Computed values

HSE06@PBE run on ordered In0.25Ga0.25Al0.5As0.5Sb0.5 (Fmm2, no. 42) finished: computed band gap = 0.68 eV